Calculated properties

Compound, Case, Functional, Remark, Result
SiO₂/4H-SiC structure with polar interfaces, C atom (bonded to 4 Si at 1.83 to 2.18 Å; 3.1 Å from the defect's centre; 1.3 Å into the 4H-SiC from the interface at the Si face (0001) of 4H-SiC) at a C vacancy (charge -2; 3.8 Å into the 4H-SiC from the interface at the Si face (0001) of 4H-SiC) in a stack, HSE06 ΔSCF, atoms' shifts narrowly missed their lab check; one small model of the interface, core-level C 1s binding-energy shift (relative to the mean line inside the 4H-SiC without the defect) -1.28 eV
aluminum nitride, "platinum atom occupying an aluminum lattice site (PtAl), charge 0, spin 3/2, about C3v symmetry, nucleus: Al with 4 N at 1.88 to 1.89 Å, 3.14 Å from the atom with the most spin, mean of 3 alike", DD-PBE0 on HSE06 geometries, -, quadrupole coupling eQVzz/h of ²⁷Al 2.39 MHz; net spin on the atom (in its Voronoi cell) 0.008 electrons
single F atom on free-standing 1L h-BN with a 21.8° 5–7 tilt grain boundary and B–B bonds, "the defect, once relaxed, is different on its two sides, one of which is termed upper", r2SCAN+rVV10, r2SCAN+rVV10 missed the one such barrier measured; bonds of the sheet break open, barrier to pass through the sheet from where it lands (from above) 3.33 eV; barrier to pass through the sheet from where it lands (from below) 2.93 eV; energy relative to the free atom (at the transition state for passing through) -0.05 eV; energy relative to ½ F2 (at the transition state for passing through) 0.79 eV; energy relative to an adatom on the pristine sheet (at the transition state for passing through) 1.58 eV
dissociative electron capture by gaseous Cr(CO)₅(NH₃) to form the Cr(CO)₅⁻ anion and neutral NH₃, -, B2GP-PLYP-D3(BJ)//ωB97X-D3(BJ), not checked against measurements; spin-contaminated, thermochemical threshold energy at 0 K -0.38 eV